First-principles data

C5H6O2S3Se (P21/c, No. 14)
functional: r²SCAN+rVV10
formation energy from the elements: -0.18 eV atom⁻¹

cobalt monoboride (Cmcm, No. 63)
functional: DFT-r2SCAN
formation energy from the elements: -0.27 eV atom⁻¹

Co3Rh2 (Immm, No. 71)
functional: DFT-r2SCAN
formation energy from the elements: 0.02 eV atom⁻¹

FeScF6 (Fm-3m)
functional: r²SCAN+U
formation energy from the elements: -3.44 eV atom⁻¹

Ba2Cu2FeF11 (P32)
functional: r²SCAN+U
formation energy from the elements: -2.96 eV atom⁻¹

xenotime-type ErAsO4
functional: DFT-r2SCAN
formation energy from the elements: -2.65 eV atom⁻¹

Cs3InO3 (C2/m)
functional: r²SCAN+rVV10
formation energy from the elements: -1.59 eV atom⁻¹

TiGeTe3 (Pnma, No. 62)
functional: r²SCAN+rVV10
formation energy from the elements: -0.48 eV atom⁻¹